Computed values

According to r²SCAN, P incorporated on the Ge sublattice (site 1 of 3) in ordered PbSi$_{1.5}$Ge$_{2.5}$ (space group I$\bar{4}$m2, No. 119) (dopant: P, 10%) has a density of states within about 0.4 eV of the Fermi level of 0.180 states/eV per atom. According to PBE, a neutral Mo-site vacancy in Ti$_{2}$Mo$_{2}$CN (space group I$\bar{4}$m2, No. 119) (cell size N$_{atoms}$ = 30) has a density of states within about 0.4 eV of the Fermi level of 0.634 states/eV per atom.